- the reactant complex of the gas-phase protolysis HfF4 + N2H4 → Hf(NH2NH)F3 + HF, singlet: PBE0-D3(BJ)//ωB97X-D3(BJ) (remark: not checked against measurements) H<sub>rel</sub> (298 K, separated reactants as zero) -101.9 kJ/mol
- product complex of the gas-phase silylation Ta((CH3)3CN)(N(CH3)2)3 + Si2H6 → Ta((CH3)3CN)(N(CH3)2)2(SiH3) + SiH3N(CH3)2, singlet: PBE0-D3(BJ)//ωB97X-D3(BJ) (remark: not checked against measurements) H<sub>rel</sub> (298 K, separated reactants as zero) 1.0 kJ/mol
- product complex of the gas-phase ligand exchange Ru(Me-amd)2(CO)2 + SiH2Cl2 → Ru(Me-amd)Cl(CO)2 + SiH2ClN(C(CH3)(NCH3))(CH3), singlet; Me-amd: N,N'-dimethylacetamidinate: ωB97M-V//ωB97X-D3(BJ) (remark: not checked against measurements) H<sub>rel</sub> (298 K, separated reactants as zero) -60.5 kJ/mol
- reactant-complex minimum on the gas-phase potential energy surface for the oxidative addition NiCl<sub>2</sub> + NH<sub>3</sub> → NiH(NH<sub>2</sub>)Cl<sub>2</sub>, triplet: PW6B95-D3(BJ)//ωB97X-D3(BJ) (remark: not checked against measurements) H<sub>rel</sub> (298 K, separated reactants as zero) -116.3 kJ/mol
- reactant complex of the gas-phase reaction CoCp(CO)2 + Si(OH)4 → Co(OSi(OH)3)(CO)2 + CpH, singlet; second reactant: a molecular model of a silanol, in a model with no Si-H; surface modeled: silica: r²SCAN-D4//ωB97X-D3(BJ) (remark: not checked against measurements) H<sub>rel</sub> (298 K, separated reactants as zero) -30.7 kJ/mol
- reactant complex of the gas-phase oxidative addition Rh(acac)(CO) + CH3CH2I → Rh(C2H5)(acac)I(CO), singlet; acac: acetylacetonate: PBE0-D3(BJ)//ωB97X-D3(BJ) (remark: not checked against measurements) H<sub>rel</sub> (298 K, separated reactants as zero) -118.6 kJ/mol
- product complex of the gas-phase reaction Al(CH3CH(CH3)O)(CH3)2 + Si(OH)(OSiH3)3 → Al(CH3CH(CH3)O)(CH3)(OH) + Si(CH3)(OSiH3)3, singlet; second reactant: a molecular model of a lone silanol; surface modeled: silica: ωB97M-V//ωB97X-D3(BJ) (remark: not checked against measurements) H<sub>rel</sub> (298 K, separated reactants as zero) -135.3 kJ/mol
- prereaction complex for the addition WOF<sub>4</sub>(g) + CH<sub>3</sub>OH(g) → W(CH<sub>3</sub>O)(OH)F<sub>4</sub>(g), singlet: ωB97M-V//ωB97X-D3(BJ) (remark: not checked against measurements) H<sub>rel</sub> (298 K, separated reactants as zero) -45.4 kJ/mol
- reaction intermediate of Rh(CH<sub>2</sub>CHCH<sub>2</sub>)(CO)<sub>2</sub> + AlH<sub>3</sub> → RhH(CO)<sub>2</sub> + AlH<sub>2</sub>(CH<sub>2</sub>CHCH<sub>2</sub>) (ligand exchange, gas phase), singlet, with both the old and the new bonds: PBE0-D3(BJ)//ωB97X-D3(BJ) (remark: not checked against measurements) H<sub>rel</sub> (298 K, separated reactants as zero) -80.4 kJ/mol
- the product complex of the gas-phase reaction Si(CH3)3(N(CH3)2) + Si(O)(OSiH3)3 → Si(CH3)3(N(CH2)(CH3)) + Si(OH)(OSiH3)3, doublet; second reactant: a molecular model of a non-bridging oxygen, which is an Si-O radical; surface modeled: silica: r²SCAN-D4//ωB97X-D3(BJ) (remark: not checked against measurements) H<sub>rel</sub> (298 K, separated reactants as zero) -175.0 kJ/mol
- the reactant complex of the gas-phase oxygen transfer Ru(C6H6) + N2O → RuO(C6H6) + N2, triplet: r²SCAN-D4//ωB97X-D3(BJ) (ωB97X-V for some structures) (remark: not checked against measurements) H<sub>rel</sub> (298 K, separated reactants as zero) -93.6 kJ/mol
- reactant complex of the gas-phase oxidative addition Ir(EtCp) + HI → IrH(EtCp)I, triplet: ωB97M-V//ωB97X-D3(BJ) (remark: not checked against measurements; strong spin-orbit coupling is left out) H<sub>rel</sub> (298 K, separated reactants as zero) -119.7 kJ/mol
- product complex (PC) for the abstraction IrF<sub>6</sub>(g) + CH<sub>3</sub>(g) → IrF<sub>5</sub>(g) + CH<sub>3</sub>F(g), triplet: ωB97M-V//ωB97X-D3(BJ) (remark: not checked against measurements; strong spin-orbit coupling is left out) H<sub>rel</sub> (298 K, separated reactants as zero) -278.3 kJ/mol
- product complex of the gas-phase ligand exchange Ir(acac)(CO)2 + AlH(CH3)2 → IrH(CO)2 + Al(acac)(CH3)2, singlet; acac: acetylacetonate: PW6B95-D3(BJ)//ωB97X-D3(BJ) (remark: not checked against measurements) H<sub>rel</sub> (298 K, separated reactants as zero) -186.3 kJ/mol
- product complex of the gas-phase protolysis Rh(cod)Cp + N2H4 → Rh(NH2NH)(cod) + CpH, singlet; cod: 1,5-cyclooctadiene: r²SCAN-D4//ωB97X-D3(BJ) (remark: not checked against measurements) H<sub>rel</sub> (298 K, separated reactants as zero) 55.6 kJ/mol
- the product complex of the gas-phase abstraction NbH3Cp2 + OH → NbH2Cp2 + H2O, doublet: PW6B95-D3(BJ)//ωB97X-D3(BJ) (remark: not checked against measurements) H<sub>rel</sub> (298 K, separated reactants as zero) -255.5 kJ/mol
- reactant complex of the gas-phase ligand exchange Rh(cod)Cp + AlH3 → RhH(cod) + AlH2Cp, singlet; cod: 1,5-cyclooctadiene: ωB97M-V//ωB97X-D3(BJ) (remark: not checked against measurements) H<sub>rel</sub> (298 K, separated reactants as zero) -54.1 kJ/mol
- product complex of the gas-phase reaction Zr(N(CH3)2)4 + SiH(NH2)3 → ZrH(N(CH3)2)3 + Si(NH2)3(N(CH3)2), singlet; second reactant: a molecular model of a hydride on nitride; surface modeled: silicon nitride: PW6B95-D3(BJ)//ωB97X-D3(BJ) (remark: not checked against measurements) H<sub>rel</sub> (298 K, separated reactants as zero) -61.0 kJ/mol
- the product complex of the gas-phase abstraction RuF5 + SiCl3 → RuF4 + SiCl3F, quintet: r²SCAN-D4//ωB97X-D3(BJ) (remark: not checked against measurements) H<sub>rel</sub> (298 K, separated reactants as zero) -373.8 kJ/mol
- the reactant complex of the gas-phase reaction WF6 + SiH(NH2)3 → WHF5 + SiF(NH2)3, singlet; second reactant: a molecular model of a hydride on nitride; surface modeled: silicon nitride: PBE0-D3(BJ)//ωB97X-D3(BJ) (remark: not checked against measurements) H<sub>rel</sub> (298 K, separated reactants as zero) -38.0 kJ/mol
- intermediate in the addition reaction RuO<sub>4</sub> + BH<sub>3</sub> → RuH(O)<sub>3</sub>(BH<sub>2</sub>O) in the gas phase, singlet, with both the old and the new bonds: ωB97M-V//ωB97X-D3(BJ) (ωB97X-V for some structures) (remark: not checked against measurements) H<sub>rel</sub> (298 K, separated reactants as zero) -30.5 kJ/mol
- the reactant complex of the gas-phase abstraction Al(C2H5)3 + CH3 → Al(C2H4)(C2H5)2 + CH4, doublet: PBE0-D3(BJ)//ωB97X-D3(BJ) (remark: not checked against measurements) H<sub>rel</sub> (298 K, separated reactants as zero) -68.4 kJ/mol
- gas-phase ligand-exchange intermediate (reactants RhCl(PF3)2 + AlI3, products RhI(PF3)2 + AlClI2), singlet, with both the reactant and the product bonds: PBE0-D3(BJ)//ωB97X-D3(BJ) (remark: not checked against measurements) H<sub>rel</sub> (298 K, separated reactants as zero) -202.6 kJ/mol
- reactant complex of the gas-phase addition Ta((CH3)3CN)(N(CH3)2)3 + BH3 → TaH(BH2NC(CH3)3)(N(CH3)2)3, singlet: ωB97M-V//ωB97X-D3(BJ) (remark: not checked against measurements) H<sub>rel</sub> (298 K, separated reactants as zero) -189.7 kJ/mol
- product complex of the gas-phase silylation Rh(C2H4)2Cp + SiH4 → Rh(C2H4)2(SiH3) + CpH, singlet: PBE0-D3(BJ)//ωB97X-D3(BJ) (remark: not checked against measurements) H<sub>rel</sub> (298 K, separated reactants as zero) -4.3 kJ/mol
- the product complex of the gas-phase oxygen transfer Rh(acac) + N2O → RhO(acac) + N2, triplet; acac: acetylacetonate: PBE0-D3(BJ)//ωB97X-D3(BJ) (remark: not checked against measurements; a ground state's spin is unsure) H<sub>rel</sub> (298 K, separated reactants as zero) -261.9 kJ/mol
- reactant complex of the gas-phase reaction Ru(cyclo[CHCHCHCHN])(EtCp) + Si(OH)(OSiH3)3 → Ru(EtCp)(OH) + Si(OSiH3)3(cyclo[NCHCHCHCH]), singlet; second reactant: a molecular model of a lone silanol; surface modeled: silica: PW6B95-D3(BJ)//ωB97X-D3(BJ) (remark: not checked against measurements) H<sub>rel</sub> (298 K, separated reactants as zero) -59.3 kJ/mol
- reactant adduct in the vapor-phase protolysis step AlCl3 + CH3OH → Al(CH3O)Cl2 + HCl, spin multiplicity 1: PW6B95-D3(BJ)//ωB97X-D3(BJ) (remark: not checked against measurements) H<sub>rel</sub> (298 K, separated reactants as zero) -127.9 kJ/mol
- intermediate of the gas-phase protolysis Pt(MeCp)(CH3)3 + HCOOH → Pt(HCOO)(MeCp)(CH3)2 + CH4, singlet, whose only reacting bonds are the old Pt-C and the new H-C: r²SCAN-D4//ωB97X-D3(BJ) (remark: not checked against measurements) H<sub>rel</sub> (298 K, separated reactants as zero) 128.5 kJ/mol
- the reactant complex of the gas-phase reaction Al(CH3CH(CH3)O)(CH3)2 + SiF(OH)(OSiH3)2 → Al(OSiF(OSiH3)2)(CH3CH(CH3)O)(CH3) + CH4, singlet; second reactant: a molecular model of a silanol beside a fluoride; surface modeled: silica: r²SCAN-D4//ωB97X-D3(BJ) (remark: not checked against measurements) H<sub>rel</sub> (298 K, separated reactants as zero) -89.4 kJ/mol
- an intermediate of the gas-phase addition WO2Cl2 + NH3 → W(NH2O)(OH)Cl2, singlet, whose only reacting bonds are the old H-N and the new N-O: PW6B95-D3(BJ)//ωB97X-D3(BJ) (remark: not checked against measurements; strong spin-orbit coupling is left out) H<sub>rel</sub> (298 K, separated reactants as zero) 370.4 kJ/mol
- reactant-complex minimum on the gas-phase potential energy surface for the oxidative addition Ru(CO)<sub>3</sub> + HCl → RuHCl(CO)<sub>3</sub>, singlet: ωB97M-V//ωB97X-D3(BJ) (remark: not checked against measurements) H<sub>rel</sub> (298 K, separated reactants as zero) -65.7 kJ/mol